First-principles data

1. B in place of one Al atom in the top plane of the Al-terminated NiAl(100) surface: RPBE on rescaled rev-vdW-DF2 geometries (remark: the same calculation in rev-vdW-DF2 missed its lab check on pure metals) ΔE_seg (this site minus the equivalent site at 5.7 Å depth) -1.20 eV
2. amorphous Al2O3 capped with amorphous ZrO2, O atom (bonded to 3 Al at 1.80 to 1.95 Å and 1 Zr at 2.49 Å; 2.2 Å from the defect's centre; 1.8 Å into the amorphous Al2O3 from the interface) at an O vacancy (charge 0; 3.0 Å into the amorphous Al2O3 from the interface) in a stack: HSE06 hybrid DFT (remark: one small model of the interface) ground-state O partial charge from intrinsic atomic orbitals -0.89 e
3. cubic yttrium sesquioxide (space group Ia-3, cubic), H_i-F_O pair, charge -1, spin 1/2, about C1 symmetry, nucleus: O with 4 Y at 2.22 to 2.30 Å, 4.05 Å from the atom with the most spin: r2SCAN on HSE06 geometries spin-up minus spin-down electron count in the atom's Voronoi cell 0.063 electrons
4. zirconium(IV) oxide (space group Pca21, orthorhombic), polar o-phase (b < c < a setting), uniaxial tensile stress along [100], lateral stresses relaxed: r2SCAN meta-GGA lowest phonon frequency at 4.4% tensile strain (small-supercell wavevectors, translational modes excluded, negative if imaginary) 3.59 THz
5. Ir(111), with a quarter layer of O in fcc hollows (2×2), Co atom (bonded to 7 C, and to Ir of the surface) of intact adsorbed CoCp(CO)2, coverage 0.98 per nm²: r2SCAN ΔSCF on r2SCAN+rVV10 geometries (remark: not checked against measurements; at best metastable, as a reacted form is lower; a bond of the surface opens; less sure for a transition metal in a compound) core-level Co 2p3/2 binding-energy shift (relative to Co bonded to 7 C in gaseous CoCp(CO)2, after adding the adsorbate-free surface's work function) -1.81 eV, initial-state part of the Co 2p3/2 shift (relative to Co bonded to 7 C in gaseous CoCp(CO)2, after adding the adsorbate-free surface's work function) 1.50 eV, final-state (screening) part of the Co 2p3/2 shift (relative to Co bonded to 7 C in gaseous CoCp(CO)2, after adding the adsorbate-free surface's work function) -3.31 eV
6. IrAl (space group Pm-3m, cubic), Sn diffusing by the vacancy mechanism, Sn substituting for Ir together with an Ir vacancy as the initial state, whose lowest-energy solute-vacancy complex places Sn on an Al site: RPBE on r2SCAN geometries (remark: not checked against measurements; a lower resting form in this method isn't counted; may not be converged with the cell's size; the host rearranges differently round the pair and the lone vacancy) solute–vacancy binding energy (positive = attractive) 0.14 eV
7. the gas-phase dissociative electron attachment e⁻ + AuCl(PF3) → AuCl⁻ + PF3: CCSD(T)//ωB97X-D3(BJ) (remark: not checked against measurements) thermodynamic threshold energy at 0 K 0.22 eV
8. cubic strontium titanium trioxide (space group Pm-3m, cubic), Ni_Ti defect: r2SCAN meta-GGA (remark: this charge state isn't settled) nearest-neighbour distance d_NN of Ni (neighbour: O), charge +2 1.82 Å, distance of the Ni atom from the lattice site, charge +2 0.19 Å
9. non-crystalline In-Zn oxide of metal composition In:Zn = 2:1, In atom (with a share of the trapped electrons; neighbours O at 2.13, 2.17, 2.19 and 2.33 Å; nearest metal In at 2.98 Å; 3.35 Å from the defect) at interstitial H (charge -1; as a hydroxyl; nearest metals In at 2.4 Å, In at 2.5 Å, Zn at 2.6 Å, In at 2.7 Å and In at 2.8 Å): r2SCAN meta-GGA (remark: such values missed their lab check, which had only other elements; a learned potential made the glass; it may ionize in a larger cell; metals trap two of the electrons, and in HSE06 such forms are almost never as stable as charge +1; includes a lasting rearrangement of the glass) ¹¹⁵In NMR quadrupolar coupling parameter C_Q -151 MHz, electric field gradient asymmetry parameter 0.77
10. non-crystalline Ga-Zn oxide of metal composition Ga:Zn = 1:2, O vacancy (charge +1; the missing O was bonded to 4 Zn; nearest metals Zn at 1.8 Å, Zn at 2.2 Å, Zn at 2.2 Å, Zn at 2.5 Å and Zn at 3.3 Å): HSE06 hybrid DFT (remark: not checked against measurements; a learned potential made the glass; it may ionize in a larger cell) energy relative to the average of the two neighboring charge states (positive if this form is never stable) 1.02 eV
11. polar orthorhombic (Pca21) Hf0.5Zr0.5O2 with Ca on 3.12% of the cation sites and W on 3.12% of the cation sites, stress-free, one quasi-random Hf15Zr15CaWO64 cell, uniform polarization reversal with oxygen crossing the cation planes, through Pbcm: HSE06 on r2SCAN+rVV10 geometries calculated band-gap energy (at the transition state) 3.83 eV
12. amorphous In-Zn oxide (In:Zn = 1:1), O atom (bonded to 3 In and 1 Zn; 2.97 Å from the defect) at an O vacancy with one H 4.2 Å away (charge +1; as H on metal; the missing O was bonded to 3 In and 1 Zn; the metals nearest to the vacant site are In at 2.0 Å, In at 2.3 Å, In at 2.5 Å, Zn at 2.6 Å and Zn at 2.6 Å): HSE06 on r2SCAN geometries (remark: such values missed their lab check; a learned potential made the glass) ¹⁷O QCC (C_Q) 1.61 MHz
13. amorphous In-Ga-Zn-O (In:Ga:Zn = 5:1:3), O atom (bonded to 2 In and 2 Zn; 3.44 Å from the defect) at an O vacancy holding two H (charge 0; as two H on metals; the missing O was bonded to 2 In and 2 Zn; nearest metals In at 2.1 Å, Zn at 2.3 Å, In at 2.4 Å, Zn at 2.6 Å and Zn at 3.7 Å): r2SCAN meta-GGA (remark: not checked against measurements; a learned potential made the glass; with the core hole its sign may differ) O 1s BE shift (initial state only) vs. mean O BE of the defect-free film 0.17 eV, initial-state oxygen 1s core-electron binding energy minus that of the same atom without the defect -0.03 eV
14. germanium-I, Pt_Ge defect, at the measured lattice, charge +1, spin 1/2, about C3v symmetry, nucleus: Pt with 4 Ge at 2.41 Å, part of the defect and with the most spin: r2SCAN on HSE06 geometries (remark: transition-metal guests' couplings missed their lab check; sensitive to the k-mesh; much of the isotropic part may be the PAW potential's error; rough, as it's sensitive to the k-mesh; the orbital term is left out, and may be large; in a test radical the isotropic part was over 25% off the all-electron value) ¹⁹⁵Pt isotropic hyperfine constant -286 MHz
15. intermediate in the aqueous cleavage of the Si-O bond of Si(CH3)(OH)2-OSiH3 (a cluster model of a low-k organosilicate) by F⁻, 1 further explicit water, etchant at 1 mol/L, associative path; at this point: adduct: ωB97M-V/SMD//B3LYP-D4 bond order (Wiberg) of the Si–O linkage to the departing fragment 0.50, partial charge on the central Si from IAO population analysis 1.81 e, IAO charge q(O) of the leaving atom -1.02 e, Si-F Wiberg bond order (new bond) 0.43
16. α-AlF3(01-12) at its sixfold-coordinated site, top Al atom (originally bonded to 6 F) carrying 1 TMEDA (TMEDA = tetramethylethylenediamine), periodic surface cell, 1.92 nm² in area: r2SCAN+rVV10 QTAIM charge of the Al atom 2.64 e, total Bader charge of the ligands 0.14 e, outward movement of the Al atom -0.02 Å, shortest bond length between the Al atom and the surface 1.77 Å, no. of Al-surface bonds left 5
17. α-cristobalite SiO2(101) with 4.9 Q³ silanols/nm², C atom (in C9H17N2O3Zr; bonded to H, 2 C and Zr; C-C 1.42 to 1.49 Å, C-Zr 2.43 Å; one of 2 alike) of the adsorbed product of the step O-Zr(C5H5)(NMe2)2* + O3 → O-Zr(NMe2)2(C5H5O3)* (earlier: ZrCp(NMe2)3 binds at O-H and loses NMe2 as HNMe2), surface concentration Γ = 0.61 nm⁻²: PBEsol ΔSCF on r2SCAN+rVV10 geometries (remark: not checked against measurements; the product may have lower forms) C 1s CLS vs. gaseous ZrCp(NMe2)3 (C bonded to H, 2 C and Zr) 0.04 eV
18. a-GeS2, one H2O molecule, diffusion bottleneck in a single cell, its center 2.45 Å from the closest atom of the guest-free glass, closest contact d(H–S) = 2.22 Å: r2SCAN+rVV10 (remark: a learned potential made the glass) hopping distance for the barrier crossing 5.1 Å, largest net host-atom displacement for the hop across the barrier 0.3 Å, migration energy E_m for that individual jump from its shallower side, computed with coarser settings 0.37 eV, diffusion barrier of that individual hop from its more stable site, with coarser settings 0.44 eV
19. wurtzite gallium mononitride, F_i-Mg_Ga pair, charge 0, Cs symmetry, local vibrational mode: the 3rd highest of 6, mostly of atoms other than the defect's F and Mg: r2SCAN meta-GGA (remark: may lie within the host's longitudinal optical band) squared amplitude of the normalised mass-weighted eigenvector on one N atom at a distance of 1.98 Å from the defect Mg 0.35, squared amplitude of the normalised mass-weighted eigenvector on one N atom at a distance of 1.99 Å from the defect Mg 0.15, KE(defect Mg)/KE(mode) 0.07, squared amplitude of the normalised mass-weighted eigenvector on one N atom at a distance of 2.02 Å from the defect Mg 0.05
20. wurtzite ZnO, Tc on Zn's site, charge +1, spin 2, about Cs symmetry, nucleus: O with 3 Zn at 2.02 to 2.04 Å and 1 Tc at 2.05 Å, 2.05 Å from the atom with the most spin: HSE06 hybrid DFT smallest-magnitude principal value of the ¹⁷O hyperfine tensor -2.49 MHz, oxygen-17 hyperfine interaction tensor eigenvalue with the middle absolute value -2.88 MHz, principal component of A(¹⁷O) with the largest absolute value 3.80 MHz, core contribution to the ¹⁷O Fermi contact term 1.96 MHz
21. Cl-covered Ta(110) (4.9 Cl atoms per nm² on the terrace), etch step *TaCl2 + *Cl → TaCl3(g) (the Ta is an adatom, and takes Cl from the terrace), periodic surface cell, 1.23 nm² in area: r2SCAN+rVV10 tantalum-chlorine distance in the transition-state geometry, for the bond that forms 3.07 Å, lower bound on the magnitude of the transition-state imaginary frequency 57 cm⁻¹
22. an As vacancy near the interface of pseudomorphic Al0.25Ga0.75As on GaAs(001), 0.7 Å into the GaAs from interface 1, at a site bonded to 4 Ga: r2SCAN meta-GGA (remark: one site in one model; a metastable level in HSE06; the same calculation in HSE06 missed its lab check) trap energy E_T − E_V for the +1/0 transition, with respect to the GaAs valence band 0.48 eV, trap energy E_T − E_V for the 0/-1 transition, with respect to the GaAs valence band 0.41 eV
23. amorphous In-Ga-Zn-O (In:Ga:Zn = 2:1:2), O atom (bonded to 3 In; 3.16 Å from the defect) at an O vacancy with one H 2.2 Å away (charge -1; as H on metal; the missing O was bonded to 3 In and 1 Ga; the metals nearest to the vacant site are Ga at 1.6 Å, In at 2.2 Å, In at 2.5 Å, In at 2.5 Å and Ga at 3.4 Å): LAK on r2SCAN geometries (remark: such values missed their lab check; a learned potential made the glass; it may ionize in a larger cell; metals trap two of the electrons, and in HSE06 such forms are almost never as stable as charge +1) ¹⁷O QCC (C_Q) 5.20 MHz
24. TS2 of water-mediated Si-N bond cleavage in the Si(OH)3-NHSiH3 cluster (silicon nitride model) in aqueous solution, 1 further explicit water, in pure water, associative path; at this point: Si-N breaks: B3LYP-D4/C-PCM length of the Si–N bond to the leaving group 2.423 Å, magnitude of the imaginary vibrational frequency 164 cm⁻¹
25. aqueous [Mn(C6H4O2)(OH)(H2O)2]⁻, distorted trigonal bipyramidal, sextet, ligand bound by 2 phenolic O; ligand, in any protonation state: catecholate: ωB97M-V/SMD//B3LYP-D4 with no outer waters E(HOMO) -6.825 eV, LUMO energy (may be a diffuse state) 0.693 eV, implicit-solvent free energy of solvation -364.5 kJ mol⁻¹, dipole moment in the center-of-mass frame 11.10 D
26. Ir atom dissolved interstitially in amorphous Y2Si2O7, electron chemical potential at midgap: PBEsol on r2SCAN geometries (remark: not checked against measurements; a learned potential made the glass) q of the most stable charge state 1 e
27. Si–Si bond rupture in aqueous medium with F⁻ as the etching species (silicon represented by the cluster SiH2F–SiH3), 3 additional explicit water molecules, 1 M etchant, associative mechanism: PBE0-D3(BJ)/SMD//B3LYP-D4 (remark: this method missed its lab check; no saddle was found, so a constrained structure stands in for it) free-energy change at 25 °C on going from the isolated reactants to the third transition state (formation of the Si-O bond) 66.9 kJ mol⁻¹
28. N_O point defect close to the interface of amorphous HfO2 on amorphous InGaZn4O7, 1.9 Å deep in the a-InGaZn4O7 layer measured from interface 2, bonded to 1 Ga, 1 In and 2 Zn: TASK (remark: one site in one model; includes a wider rearrangement of the stack; not converged with the cell's size; the same calculation in HSE06 missed its lab check) effective correlation energy U_eff at charge state +2 -1.24 eV, effective correlation energy U_eff at charge state +1 -1.35 eV, effective correlation energy U_eff at charge state 0 1.47 eV
29. reaction Al(hfac)I2* → Al(hfac)I* + I* on Al/Cu-terminated η2-CuAl(001) (axes b < c < a), hfac: hexafluoroacetylacetonate: optB88-vdW//rev-vdW-DF2 (remark: the same calculation in rev-vdW-DF2 missed its lab check) activation energy from the adsorbed reactant 0.02 eV, apparent activation barrier, referenced to the gas-phase reactant -3.21 eV
30. NH2/NH-terminated β-Si3N4(0001) (6.0 NH2 nm⁻², 6.0 NH nm⁻²), band of the rock of CH3 bonded to N (the lower in wavenumber of 2 such; 2 modes per cell) at the reacting site before the step N-Hf(NH2)(NEtMe)2* + NH3 → N-Hf(NH2)2(NEtMe)* + HNEtMe (earlier: Hf(NEtMe)4 binds at N-H and loses NEtMe as HNEtMe, then NH3 replaces the grafted group's NEtMe with NH2, releasing HNEtMe), computational cell 1.5 nm² in area: r2SCAN+rVV10 (remark: not checked against measurements) out-of-plane IR intensity per cell 0.7 km/mol
31. Rh diffusion in bulk hcp Ru: RPBE (remark: the same calculation in r2SCAN missed its lab check) activation enthalpy of diffusion, including any defect formation enthalpy 4.80 eV
32. α-Al2O3 (space group R-3c), Mg on Al's site, net spin 2 μB at charge +1 and 1 μB at charge 0: DD-r2SCAN (remark: such values missed their lab check) vertical transition energy for radiative electron capture, initial charge state +1 6.97 eV, vertical absorption energy for exciting a valence band electron to the defect at charge +1 3.18 eV